Computed values

Within r2SCAN+rVV10, KHgP (space group P6$_{3}$/mmc, #194) is found to have a formation energy of -0.4 eV per atom.
AuSiP (space group P6$_{3}$mc, #186) was studied in DFT-HSE06, where its formation energy equals -0.2 eV per atom.